formula & space group & system & theory & remark & surface energy [J/m2] \\
\hline
MgZn2O3 & Immm & (001) surface, 9.0 Å film & DFT-PBE & - & 1.80 \\
orthorhombic Sn$_{2}$SSe(1 0 0) & Pmn2$_{1}$ & 8.2 Å film & DFT (LDA) & doubtful: it includes the strain energy of another functional's geometry & 0.49 \\
rocksalt ZnO(1 1 0) & - & 10.6 Å film & PET-OMat-S (machine-learned potential) & - & 1.38 \\
tetragonal SrCaTe$_{2}$(1 1 0) & P4/mmm & 9.7 Å film & LAK & doubtful: it includes the strain energy of another functional's geometry & 0.32 \\